Simulation summary

Formula	Symmetry	Method	rms Fermi velocity [10⁵ m/s]	Plasma energy along the a direction [eV]	Plasma frequency along the b axis [eV]	c-axis plasma energy ħω_p [eV]
PbGe₂Te₄	R-3m, no. 166	r²SCAN	5.78	4.31	4.31	4.42